Simulation summary

## hexagonal lanthanum sesquioxide (space group P3̄m1), Bi replacing La (Bi_La), charge +1, spin 1/2, about C3v symmetry, nucleus: Bi with 4 O at 2.13 to 2.14 Å, part of the defect, 2.13 Å from the atom with the most spin
DFT-HSE06 results
remark: this charge is never the stable one; the isotropic part lacks core polarization
²⁰⁹Bi A_xx (principal hyperfine value of smallest magnitude): 16533 MHz
intermediate-magnitude principal value of the ²⁰⁹Bi hyperfine tensor: 16533 MHz
²⁰⁹Bi hyperfine coupling, principal component largest in absolute value: 17016 MHz